At the PBEsol on HSE06 geometries level, an yttrium monovacancy (V_Y) in cubic yttrium oxide (#206) (charge -2, spin 1/2, on the Y site with 6 O at a mean 2.28 Å, about C1 symmetry, nucleus: Y with 6 O at 2.24 to 2.30 Å, 4.37 Å from the atom with the most spin) (remark: this charge is never the stable one; the isotropic part lacks core polarization) shows an isotropic ⁸⁹Y hyperfine coupling a of -1.05 MHz and an axial ⁸⁹Y hyperfine coupling b (A∥ = a + 2b) of -0.60 MHz.